Simulation summary

In4BiSb3 in P-43m was studied in r²SCAN-L, where its mixing enthalpy with respect to F-43m InSb and F-43m InBi equals 5.748 meV/atom.
In2BiSb in P-4m2, #115 was studied in PBEsol+D3(BJ) (remark: doubtful: it includes the strain energy of another functional's geometry), where its mixing enthalpy with respect to F-43m InSb and F-43m InBi equals 4.440 meV/atom.